First-principles data

| Formula | Space group | Theory | Remark | Result |
|---|---|---|---|---|
| Ag2 F8 Pd1 Sn1 | P-1 | r²SCAN with spin–orbit coupling | The undoped crystal's own electrons and holes change the coefficient by 10 μV/K or more up to 10¹⁸ per cm³ at 900 K, and the second set's often at heavier doping and lower temperature too. Those values hang on the gap, and on giving electrons and holes the same relaxation time. r2SCAN usually makes a gap too narrow. HSE06 gives these bands a gap of 2.94 eV; The holes are so heavy that they may hop rather than move in bands, which the calculation assumes | Seebeck coefficient α at 600 K without doping -4 μV K⁻¹; Seebeck coefficient α at 900 K without doping 48 μV K⁻¹ |
| CdZnSe2 | P3m1 | HSE06 with spin–orbit coupling | - | Seebeck coefficient α at 900 K without doping -705 μV K⁻¹ |
| Ag1 Bi2 Cu1 O2 Se2 | P-4m2 | r²SCAN with spin–orbit coupling | The undoped crystal's own electrons and holes change the coefficient by 10 μV/K or more up to 10¹⁹ per cm³ at 600 K and up to 10²⁰ at 900 K, and the second set's often at heavier doping and lower temperature too. Those values, of which some even have their sign reversed, hang on the gap, and on giving electrons and holes the same relaxation time. r2SCAN usually makes a gap too narrow. HSE06 gives these bands a gap of 0.83 eV | Seebeck coefficient α at 300 K without doping -273 μV K⁻¹; Seebeck coefficient α at 600 K without doping -174 μV K⁻¹; Seebeck coefficient α at 900 K without doping -145 μV K⁻¹ |
| Ga2 Mg1 Te4 | I-4 | HSE06 with spin–orbit coupling | - | Seebeck coefficient α at 900 K without doping -164 μV K⁻¹ |
| Bi4 Se3 Te3 | Cm | HSE06 with spin–orbit coupling | - | Seebeck coeff. (intrinsic, 3rd most conductive direction, 300 K) 268 μV K⁻¹; Seebeck coeff. (intrinsic, 3rd most conductive direction, 600 K) 272 μV K⁻¹; Seebeck coeff. (intrinsic, 3rd most conductive direction, 900 K) 252 μV K⁻¹ |
| Cu3 P1 S1 Se3 | Cm | HSE06 with spin–orbit coupling | - | undoped thermopower at 600 K with ∇T along the direction of best electrical conduction 408 μV K⁻¹; undoped thermopower at 900 K with ∇T along the direction of best electrical conduction 215 μV K⁻¹; Seebeck coefficient S of the undoped material at 600 K along the axis of second-highest conductivity -534 μV K⁻¹; Seebeck coefficient S of the undoped material at 900 K along the axis of second-highest conductivity -304 μV K⁻¹; Seebeck coeff. (intrinsic, 3rd most conductive direction, 600 K) -208 μV K⁻¹; Seebeck coeff. (intrinsic, 3rd most conductive direction, 900 K) 31 μV K⁻¹ |
| CuInMo2O8 | C2/c | r²SCAN with spin–orbit coupling | The undoped crystal's own electrons and holes change the coefficient by 10 μV/K or more up to 10¹⁹ per cm³ at 600 K and up to 10²⁰ at 900 K, and the second set's often at heavier doping and lower temperature too. Those values, of which some even have their sign reversed, hang on the gap, and on giving electrons and holes the same relaxation time. r2SCAN usually makes a gap too narrow. HSE06 gives these bands a gap of 1.18 eV | undoped thermopower at 300 K with ∇T along the direction of best electrical conduction 35 μV K⁻¹; undoped thermopower at 600 K with ∇T along the direction of best electrical conduction -89 μV K⁻¹; undoped thermopower at 900 K with ∇T along the direction of best electrical conduction -100 μV K⁻¹; Seebeck coefficient S of the undoped material at 300 K along the axis of second-highest conductivity -735 μV K⁻¹; Seebeck coefficient S of the undoped material at 600 K along the axis of second-highest conductivity -442 μV K⁻¹; Seebeck coefficient S of the undoped material at 900 K along the axis of second-highest conductivity -323 μV K⁻¹ |
| Si | - | r²SCAN with spin–orbit coupling | The undoped crystal's own electrons and holes change the coefficient by 10 μV/K or more up to 10¹⁹ per cm³ at 900 K, and the second set's often at heavier doping and lower temperature too. Those values hang on the gap, and on giving electrons and holes the same relaxation time. r2SCAN usually makes a gap too narrow. HSE06 gives these bands a gap of 1.13 eV | Seebeck coefficient α at 600 K without doping -55 μV K⁻¹; Seebeck coefficient α at 900 K without doping -35 μV K⁻¹ |
| CoGa3 | P42/mnm | r²SCAN with spin–orbit coupling | The undoped crystal's own electrons and holes change the coefficient by 10 μV/K or more up to 10²¹ per cm³ at 300 K, up to 10²¹ at 600 K and up to 10²¹ at 900 K, and the second set's often at heavier doping and lower temperature too. Those values, of which some even have their sign reversed, hang on the overlap, and on giving electrons and holes the same relaxation time | Seebeck coefficient α at 300 K without doping -5 μV K⁻¹; Seebeck coefficient α at 600 K without doping -16 μV K⁻¹; Seebeck coefficient α at 900 K without doping -31 μV K⁻¹ |
| SrAg2SnSe4 | I222 | HSE06 with spin–orbit coupling | - | Seebeck coefficient α at 300 K without doping -148 μV K⁻¹; Seebeck coefficient α at 600 K without doping -65 μV K⁻¹; Seebeck coefficient α at 900 K without doping -23 μV K⁻¹ |
| zinc-blende CdTe | F-43m | r²SCAN with spin–orbit coupling | The undoped crystal's own electrons and holes change the coefficient by 10 μV/K or more up to 10¹⁸ per cm³ at 900 K, and the second set's often at heavier doping and lower temperature too. Those values hang on the gap, and on giving electrons and holes the same relaxation time. r2SCAN usually makes a gap too narrow. HSE06 gives these bands a gap of 1.28 eV | Seebeck coefficient α at 600 K without doping -553 μV K⁻¹; Seebeck coefficient α at 900 K without doping -362 μV K⁻¹ |
| Ga1 In1 O2 | R-3m | r²SCAN with spin–orbit coupling | The undoped crystal's own electrons and holes change the coefficient by 10 μV/K or more up to 10¹⁹ per cm³ at 300 K, up to 10²⁰ at 600 K and up to 10²⁰ at 900 K, and the second set's often at heavier doping and lower temperature too. Those values hang on the overlap, and on giving electrons and holes the same relaxation time. r2SCAN can close a real gap. HSE06 gives these bands a gap of 0.05 eV | Seebeck coefficient α at 300 K without doping 43 μV K⁻¹; Seebeck coefficient α at 600 K without doping 45 μV K⁻¹; Seebeck coefficient α at 900 K without doping 34 μV K⁻¹ |
| Nb1 O2 | P21/c | r²SCAN with spin–orbit coupling | The undoped crystal's own electrons and holes change the coefficient by 10 μV/K or more up to 10¹⁸ per cm³ at 300 K, up to 10²⁰ at 600 K and up to 10²¹ at 900 K, and the second set's often at heavier doping and lower temperature too. Those values, of which some even have their sign reversed, hang on the gap, and on giving electrons and holes the same relaxation time. r2SCAN usually makes a gap too narrow. HSE06 gives these bands a gap of 0.99 eV | Seebeck coefficient α at 300 K without doping -321 μV K⁻¹; Seebeck coefficient α at 600 K without doping -210 μV K⁻¹; Seebeck coefficient α at 900 K without doping -149 μV K⁻¹ |
| Ba3 Ga2 Sb4 | C2/m | r²SCAN with spin–orbit coupling | The undoped crystal's own electrons and holes change the coefficient by 10 μV/K or more up to 10²⁰ per cm³ at 300 K, up to 10²¹ at 600 K and up to 10²¹ at 900 K, and the second set's often at heavier doping and lower temperature too. Those values, of which some even have their sign reversed, hang on the overlap, and on giving electrons and holes the same relaxation time. r2SCAN can close a real gap. HSE06 gives these bands no gap | Seebeck coefficient α at 300 K without doping -7 μV K⁻¹; Seebeck coefficient α at 600 K without doping 0 μV K⁻¹; Seebeck coefficient α at 900 K without doping 2 μV K⁻¹ |
| luzonite (Cu3AsS4) | - | HSE06 with spin–orbit coupling | - | undoped thermopower at 600 K with ∇T along a -96 μV K⁻¹; undoped thermopower at 900 K with ∇T along a -34 μV K⁻¹; Seebeck tensor component S_cc at 600 K without doping 197 μV K⁻¹; Seebeck tensor component S_cc at 900 K without doping 239 μV K⁻¹ |
| Ga1 In3 P4 | P-43m | r²SCAN with spin–orbit coupling | - | Seebeck coefficient α at 900 K without doping -392 μV K⁻¹ |